Computed values

Calculations on Ag2CdSiSe4 (Pmn21) with PBEsol yield a hole effective mass (harmonic mean over directions) of 0.302 m0, a VRH shear modulus G of 15.24 GPa, a Hill-averaged Young's modulus of 41.83 GPa, an ω_max(Γ) of the simulation cell of 414.9 1/cm, a Voigt-Reuss-Hill Poisson ratio ν_VRH of 0.373 and a longitudinal wave velocity of the polycrystalline aggregate of 3.659 km/s.
Calculations on Zr₂Ni₂AlSb (I-42d, #122) with r²SCAN (remark: doubtful) yield a hole effective mass (harmonic mean over directions) of 0.789 m0.
With r²SCAN, we obtain for Fr3YF6 (I4/m) (remark: doubtful: two programs disagree under PBEsol) a hole effective mass (harmonic mean over directions) of 4.299 m0.
Calculations on AlNbO4 (Cmmm) with LDA yield a hole effective mass (harmonic mean over directions) of 1.573 m0.
With PBEsol, we obtain for AgAl3As2Te2 (P-4m2) (remark: doubtful) a hole effective mass (harmonic mean over directions) of 0.593 m0.
Calculations on BaScAgS₂Se (Cmcm, #63) with PBEsol yield a hole effective mass (harmonic mean over directions) of 0.493 m0, a VRH shear modulus G of 17.05 GPa, a Hill-averaged Young's modulus of 46.39 GPa, a Voigt-Reuss-Hill Poisson ratio ν_VRH of 0.360 and a longitudinal wave velocity of the polycrystalline aggregate of 3.869 km/s.
With r²SCAN, we obtain for GaAlBSbP₂ (C2, #5) a hole effective mass (harmonic mean over directions) of 0.231 m0, an ω_max(Γ) of the simulation cell of 609.7 1/cm and a ΔE_mix vs. Imm2 GaAlBP₃ and Imm2 GaAlBSb₃ of 84.62 meV/atom.
With HSE06, we obtain for Rb2TaNbS6 (Imm2) a hole effective mass (harmonic mean over directions) of 0.920 m0.
Calculations on ordered Mg₀.₇₅Hg₀.₂₅Se (P-43m, #215) with vdW-DF-C09 yield a hole effective mass (harmonic mean over directions) of 0.379 m0.
Calculations on SrSc₂TiO₆ (P-3m1, #164) with LDA (remark: doubtful) yield a hole effective mass (harmonic mean over directions) of 0.968 m0.
Calculations on GaAlTeS (P3m1, #156) with GAM (remark: doubtful) yield a hole effective mass (harmonic mean over directions) of 0.268 m0.
With HSE06, we obtain for CsRb2KH4 (P4/mmm) a hole effective mass (harmonic mean over directions) of 0.798 m0, a VRH shear modulus G of 8.55 GPa, a Hill-averaged Young's modulus of 20.61 GPa, an ω_max(Γ) of the simulation cell of 626.0 1/cm, a Voigt-Reuss-Hill Poisson ratio ν_VRH of 0.205 and a longitudinal wave velocity of the polycrystalline aggregate of 2.990 km/s.
With PBEsol, we obtain for Ca₄SSe₂Te (P-4m2, #115) (remark: doubtful) a hole effective mass (harmonic mean over directions) of 1.648 m0.
Calculations on AlAsO₄ (Cmmm, #65) with TASK yield a hole effective mass (harmonic mean over directions) of 1.280 m0.
With PBEsol+D3, we obtain for Ca₂AlBiO₆ (R3, #146) (remark: doubtful) a hole effective mass (harmonic mean over directions) of 3.235 m0.
Calculations on InGaB4N6 (Cm) with r²SCAN (remark: doubtful) yield a hole effective mass (harmonic mean over directions) of 0.976 m0.
With SCAN, we obtain for Cs₂HfCl₄Br₂ (C2/m, #12) (remark: doubtful) a hole effective mass (harmonic mean over directions) of 2.893 m0.
Calculations on SrPbHf₂O₆ (Imm2, #44) with optB86b-vdW yield a hole effective mass (harmonic mean over directions) of 1.902 m0.
With BLYP, we obtain for Pb₄SSe₂Te (P4/mmm, #123) a hole effective mass (harmonic mean over directions) of 0.192 m0.
With PBEsol, we obtain for K₃ClI₂ (P-3m1, #164) a hole effective mass (harmonic mean over directions) of 1.127 m0, a VRH shear modulus G of 7.11 GPa, a Hill-averaged Young's modulus of 18.22 GPa, an elastic modulus C11 of 22.51 GPa and an elastic modulus C12 of 8.03 GPa.
With HSE06, we obtain for Cd₂Sn₂As₂PSb (C2, #5) a hole effective mass (harmonic mean over directions) of 0.067 m0 and a ΔE_mix vs. C2 Cd₂Sn₂As₃Sb and C2 Cd₂Sn₂P₃Sb of -3.458 meV/atom.
With PBEsol, we obtain for BaRaTe₆ (P-4, #81) (remark: doubtful) a hole effective mass (harmonic mean over directions) of 0.496 m0.
Calculations on MgPb₃S₄ (C2/m, #12) with TM yield a hole effective mass (harmonic mean over directions) of 0.250 m0.
Calculations on HfAuAl (F-43m) with mTASK yield a hole effective mass (harmonic mean over directions) of 0.839 m0.